1. H₃PO₄-promoted aqueous-phase hydrolysis of the Si-O linkage in the Si(OH)F₂-OSi(OH)₃ cluster representing SiO₂, 3 added explicit waters, c(etchant) = 1 mol/L, along the associative path: LC-ωPBE-D3(BJ)/SMD//B3LYP-D4 (remark: this method missed its lab check; in ωB97M-V/SMD it lies below a neighboring minimum, so is no barrier from that side) Gibbs energy ΔG of transition state 3 (hydrogen transfer step) with respect to infinitely separated reactants at 25 °C 40.4 kJ/mol